Calculated properties

Within DFT (r2SCAN), Sr2LaF8 (Immm) (remark: without LO-TO splitting) is found to have a top zone-centre optical mode of 394 cm⁻¹.